Calculated properties

Calculations on trigonal In6NP4As (P3m1) with SevenNet-l3i5 (machine-learned potential) yield a lowest optical phonon frequency at Γ (imaginary shown as negative) of 34.91 1/cm.
With SevenNet-l3i5 (machine-learned potential), we obtain for rhombohedral Ru3Cu2 (R-3m) a lowest optical phonon frequency at Γ (imaginary shown as negative) of 38.42 1/cm.